Computed values

r2SCAN meta-GGA gives ruthenium boride (Ru₂B) in #194 (spin-orbit: if heavy) an electrical resistivity due to phonon scattering at 300 K in the direction of highest conductivity (r²SCAN plus any spin-orbit coupling correction) of 8.08 μΩ·cm, a r2SCAN electrical resistivity anisotropy ratio (max/min, including any SOC correction) of 1.35, an electrical resistivity due to phonon scattering at 77 K in the Ziman approximation, using r2SCAN with any correction for spin-orbit interaction of 0.76 μΩ·cm, a temperature coefficient of the phonon-limited resistivity at 300 K (r2SCAN, with any spin-orbit correction) of 0.417 % per K, a Drude relaxation time at 300 K (r2SCAN, with any spin-orbit correction) of 19.3 fs and a r²SCAN intraband plasma frequency with spin-orbit coupling correction, if any of 5.35 eV. r2SCAN meta-GGA predicts that indium zirconium selenide (InZr₂Se₄) in #10 has an electrical resistivity due to phonon scattering at 300 K in the direction of highest conductivity (r²SCAN plus any spin-orbit coupling correction) of 75.60 μΩ·cm. r2SCAN meta-GGA predicts that Na2NiBeGa4As3 in R3m (spin-orbit: if heavy) has an electrical resistivity due to phonon scattering at 300 K in the direction of highest conductivity (r²SCAN plus any spin-orbit coupling correction) of 18.84 μΩ·cm, a r2SCAN electrical resistivity anisotropy ratio (max/min, including any SOC correction) of 636.75, an electrical resistivity due to phonon scattering at 77 K in the Ziman approximation, using r2SCAN with any correction for spin-orbit interaction of 4.38 μΩ·cm, a temperature coefficient of the phonon-limited resistivity at 300 K (r2SCAN, with any spin-orbit correction) of 0.364 % per K, a Drude relaxation time at 300 K (r2SCAN, with any spin-orbit correction) of 19.7 fs and a r²SCAN intraband plasma frequency with spin-orbit coupling correction, if any of 2.97 eV. r2SCAN meta-GGA predicts that V2C in P-3m1 has an electrical resistivity due to phonon scattering at 300 K in the direction of highest conductivity (r²SCAN plus any spin-orbit coupling correction) of 21.37 μΩ·cm. r2SCAN meta-GGA predicts that intermetallic KNi₂In₉ in #191 (spin-orbit: if heavy) has an electrical resistivity due to phonon scattering at 300 K in the direction of highest conductivity (r²SCAN plus any spin-orbit coupling correction) of 16.74 μΩ·cm, a r2SCAN electrical resistivity anisotropy ratio (max/min, including any SOC correction) of 1.84, an electrical resistivity due to phonon scattering at 77 K in the Ziman approximation, using r2SCAN with any correction for spin-orbit interaction of 5.05 μΩ·cm, a temperature coefficient of the phonon-limited resistivity at 300 K (r2SCAN, with any spin-orbit correction) of 0.344 % per K, a Drude relaxation time at 300 K (r2SCAN, with any spin-orbit correction) of 13.0 fs and a r²SCAN intraband plasma frequency with spin-orbit coupling correction, if any of 3.95 eV. r2SCAN meta-GGA predicts that CoAl4Ge in I4/mcm (spin-orbit: if heavy) has an electrical resistivity due to phonon scattering at 300 K in the direction of highest conductivity (r²SCAN plus any spin-orbit coupling correction) of 19.21 μΩ·cm, a r2SCAN electrical resistivity anisotropy ratio (max/min, including any SOC correction) of 2.51, an electrical resistivity due to phonon scattering at 77 K in the Ziman approximation, using r2SCAN with any correction for spin-orbit interaction of 4.94 μΩ·cm, a temperature coefficient of the phonon-limited resistivity at 300 K (r2SCAN, with any spin-orbit correction) of 0.370 % per K, a Drude relaxation time at 300 K (r2SCAN, with any spin-orbit correction) of 8.5 fs and a r²SCAN intraband plasma frequency with spin-orbit coupling correction, if any of 4.23 eV. r2SCAN meta-GGA gives Cu₃BS₄ in #121 (spin-orbit: if heavy) an electrical resistivity due to phonon scattering at 300 K in the direction of highest conductivity (r²SCAN plus any spin-orbit coupling correction) of 26.44 μΩ·cm, a r2SCAN electrical resistivity anisotropy ratio (max/min, including any SOC correction) of 1.33, a ρ_ph(77 K) from Ziman's resistivity formula of 4.17 μΩ·cm, a temperature coefficient of the phonon-limited resistivity at 300 K (r2SCAN, with any spin-orbit correction) of 0.400 % per K, a Drude relaxation time at 300 K (r2SCAN, with any spin-orbit correction) of 17.6 fs and a r²SCAN intraband plasma frequency with spin-orbit coupling correction, if any of 2.96 eV. r2SCAN meta-GGA gives zirconium cadmium carbide (Zr₂CdC) in #166 (spin-orbit: if heavy) an electrical resistivity due to phonon scattering at 300 K in the direction of highest conductivity (r²SCAN plus any spin-orbit coupling correction) of 28.85 μΩ·cm, a r2SCAN electrical resistivity anisotropy ratio (max/min, including any SOC correction) of 1.85, an electrical resistivity due to phonon scattering at 77 K in the Ziman approximation, using r2SCAN with any correction for spin-orbit interaction of 5.34 μΩ·cm, a temperature coefficient of the phonon-limited resistivity at 300 K (r2SCAN, with any spin-orbit correction) of 0.386 % per K, a Drude relaxation time at 300 K (r2SCAN, with any spin-orbit correction) of 11.8 fs and a r²SCAN intraband plasma frequency with spin-orbit coupling correction, if any of 3.48 eV.